Computed values

Within r2SCAN on r2SCAN+rVV10 geometries, a surface N atom (bonded to 2 H and Al, and to Al of the adsorbate; donating 2 H bonds to N; level with the adsorbate-free surface's top heavy atom) beside the adsorbed product of the step N-AlEt2* + N2H4 → N-AlEt(NHNH2)* + C2H6 (earlier: AlEt3 monomer binds at N-H and loses Et as C2H6) on AlN(10-10), with one NH2 on each top Al and one H on each top N (coverage 1.08 per nm²) (remark: the product may have lower forms) is found to have a Bader charge of N (ground state) of -1.74 e and a Bader charge of N (with the core hole, counting its charge) of -1.49 e.
An N atom (in C12H30MoN4; bonded to 2 C and Mo) of reacted Mo(NtBu)2(NMe2)2 (split into C10H24MoN3 (on W) and C2H6N (on W)) on clean W(110) (θ = 0.67 nm⁻²) was studied in r2SCAN on r2SCAN+rVV10 geometries (remark: other products may be lower), where its Bader charge of N (ground state) equals -1.21 e, its Bader charge of N (with the core hole, counting its charge) equals -1.18 e and its adsorbate's gain of Bader electrons with the core hole (which overstates the charge transfer) equals 0.77.
Within r2SCAN on r2SCAN+rVV10 geometries, an N atom (bonded to N, and to N and Si of the surface) of intact adsorbed N2O on bare (0001) β-Si3N4 (θ = 0.67 nm⁻²) (remark: the surface is metastable, as it has a lower form; less sure, as electrons probably drifted into a level that the hole pulls down) is found to have a Bader charge of N (with the core hole, counting its charge) of -0.57 e and an adsorbate's gain of Bader electrons with the core hole (which overstates the charge transfer) of 0.76.